crystal & symmetry & case & functional & result \\
\hline
Zr$_2$WTi$_2$C$_5$ & #160 & +2% uniaxial strain parallel to [0001] & DFT-r2SCAN & average Poisson strain -0.436 % \\
Hf$_2$Ni$_2$AlAs & #122 & - & PBEsol+DMFT & maximum dynamically screened moment of a d shell in the paramagnetic state 0.027 Bohr magnetons; maximum instantaneous local moment of a d shell 1.013 Bohr magnetons \\